First-principles data

RuPdAl2 (space group P4/mmm); r²SCAN; ΔEf -0.90 eV per atom